First-principles data

Q: What does r²SCAN with HSE06 band edges give for Sr3Pd on amorphous HfO2 (remark: a learned potential made the glass; doubtful)?
A: The hole barrier is 4.60 eV.

Task: estimate the r²SCAN+rVV10 result for a CaFe2O4-type SrIn2O4 (100)/monoclinic ScAl3N4 (010) [wurtzite (11-20)] stack.
Answer: work of separation 2.21 J/m², shortest distance across 1.79 Å and interface dipole 0.319 eV

Task: estimate the r²SCAN+rVV10 with HSE06 band edges result for a Ni (100) contact to ML arsenene (remark: the sheet didn't stay whole; this method failed a lab check: a barrier's change between two contacts, against spectra).
Answer: electron barrier 0.924 eV and hole barrier 1.18 eV

Q: What does r²SCAN+rVV10 with HSE06 band edges give for rhombohedral NaHoS2 (10-14) grown on orthorhombic Rb2PtS2 (001), coincidence cell 3 (remark: 4f levels left out)?
A: The valence offset (film less substrate) is -2.52 eV and the conduction offset (film less substrate) is -1.82 eV.

Task: estimate the r²SCAN+rVV10 with HSE06 band edges result for Fm-3m Au(100) on Pnnm RuSb2(101) (remark: this method failed a lab check: a barrier's change between two metals on one substrate).
Answer: electron barrier 0.351 eV and hole barrier 0.170 eV

Q: What does r²SCAN+rVV10 give for a hexagonal NbAu2 (11-20)/orthorhombic FeP2 (101) stack (remark: this method failed a lab check: work of separation)?
A: The work of separation is 3.24 J/m².

Task: estimate the r²SCAN+rVV10 with HSE06 band edges result for tetragonal Mo3B2 (201)/rock-salt NiO (100) (remark: this method failed a lab check: a barrier's change between two metals on one substrate).
Answer: electron barrier 2.34 eV and hole barrier 2.29 eV

Task: estimate the r²SCAN+rVV10 result for P6/mmm ZrB2(11-20) on Fm-3m Cu(100), fit 2.
Answer: work of separation 3.66 J/m², shortest distance across 2.13 Å and contact potential -0.640 eV

Task: estimate the r²SCAN+rVV10 result for a tetragonal Mn3Ga (001)/cubic ZnS (100) stack.
Answer: shortest distance across 2.31 Å and interface dipole -2.12 eV

Task: estimate the r²SCAN+rVV10 result for a graphite contact to ML ZrS2.
Answer: unrelaxed work of separation 0.309 J/m², spacing 3.36 Å, work function of the contact 4.35 eV and change of vacuum level on adding the sheet 0.963 eV

Task: estimate the r2SCAN meta-GGA result for Zr3Ni on amorphous HfO2 (remark: a learned potential made the glass).
Answer: work function of the parted electrode 3.37 eV and unrelaxed work of separation 3.44 J/m²

Q: What does r²SCAN+rVV10 with HSE06 band edges give for Fm-3m GeTe(100) on Pm-3m SrTiO3(100)?
A: The valence offset (film less substrate) is 2.30 eV and the conduction offset (film less substrate) is -0.756 eV.

Q: What does r²SCAN+rVV10 give for Co(0001) on HfO2(001) (tetragonal zirconia structure)?
A: The spacing is 1.60 Å.

Q: What does r²SCAN+rVV10 give for a cubic NaCl (100)/cubic Cu3TaSe4 (100) stack?
A: The shortest distance across is 2.44 Å.

Task: estimate the r²SCAN+rVV10 with HSE06 band edges result for I4/m Ti4O5(101) on P2/c LuTaO4(010) (remark: this method failed a lab check: a barrier's change between two metals on one substrate).
Answer: electron barrier 1.11 eV and hole barrier 4.59 eV

Task: estimate the r²SCAN+rVV10 with HSE06 band edges result for rhombohedral TlSbTe2 (11-20) grown on tetragonal SnO2 (100).
Answer: valence offset (film less substrate) 3.15 eV and conduction offset (film less substrate) 0.406 eV

Task: estimate the r2SCAN meta-GGA result for a (010)-oriented NTi4 surface [Cmmm].
Answer: work function 3.87 eV

Task: estimate the r2SCAN meta-GGA result for a (112)-oriented Co3FeMn4 surface [Immm].
Answer: surface energy 2.51 J/m²

Task: estimate the r²SCAN+rVV10 result for a cubic NaCl (100)/monoclinic ZrS3 (001) stack.
Answer: work of separation 0.209 J/m², shortest distance across 3.35 Å and interface dipole 0.00114 eV

Task: estimate the r²SCAN+rVV10 with HSE06 band edges result for I41/amd NbBO4(100) on I-42d CuInS2(101).
Answer: valence offset (film less substrate) -2.88 eV and conduction offset (film less substrate) 0.231 eV

Q: What does r²SCAN+rVV10 give for a tetragonal MnGa (110)/orthorhombic CaAg (010) stack?
A: The work of separation is 1.60 J/m², the shortest distance across is 2.85 Å and the contact potential is 1.81 eV.

Task: estimate the r²SCAN+rVV10 result for a rhombohedral PdCoO2 (01-12)/cubic Mg3NF3 (100) stack.
Answer: shortest distance across 1.96 Å and interface dipole 1.50 eV

Task: estimate the r²SCAN+rVV10 with HSE06 band edges result for tetragonal Ga2Te5 (100) grown on α-GaGeTe (0001).
Answer: valence offset (film less substrate) -1.22 eV and conduction offset (film less substrate) -0.530 eV

Task: estimate the r²SCAN+rVV10 result for the WO3 (001)–Au (111) interface.
Answer: spacing 2.21 Å